Computed values

DD-r2SCAN predicts that the Cl_{C} defect in 4H-SiC (on the hexagonal site of C, net spin 0 μB at charge +1 and 1 μB at charge 0) (remark: the spin is unsure; a lower electronic state was found; such barriers missed their lab check, and real ones can be far lower) has a Marcus barrier for electron capture in charge state +1 of 0.01 eV and a Marcus hole-capture barrier, q = 0 of 1.22 eV. HSE06 gives the C_{O} defect in monoclinic Ga2O3 (on the O site with 3 Ga neighbours at a mean 1.87 Å, net spin 0 μB at charge 0 and 1 μB at charge -1) (remark: one vibration describes it poorly; from an extrapolated curve; such barriers missed their lab check, and real ones can be far lower) a Marcus barrier for electron capture in charge state 0 of 0.32 eV. HISS gives vanadium (V, which isn't a vacancy) on Hf's site in monoclinic HfO2 (P21/c) (net spin 1 μB at charge 0 and 2 μB at charge -1) (remark: such barriers missed their lab check, and real ones can be far lower) a Marcus barrier for electron capture in charge state 0 of 1.52 eV. DD-r2SCAN gives Se on Si's site next to Se on Si's site in diamond cubic Si (Fd-3m) (net spin 1 μB at charge +1 and 0 μB at charge 0) (remark: such barriers missed their lab check, and real ones can be far lower) a Marcus barrier for electron capture in charge state +1 of 0.52 eV.